{"formula": "Al2CTe(11-20)", "sg": "No. 160", "case": "3.6-Å-thick slab", "xc": "GGA-PBE", "EA [eV]": 3.5}